{"formula": "Ag2AlO4Sc", "sg": "P-6m2", "case": "2 + 2 superlattice", "xc": "GGA-PBEsol", "effective mass of electrons [m_0]": 0.51}
{"formula": "Ca2F6Hg", "sg": "Immm", "xc": "r²SCAN", "effective mass of electrons [m_0]": 0.70}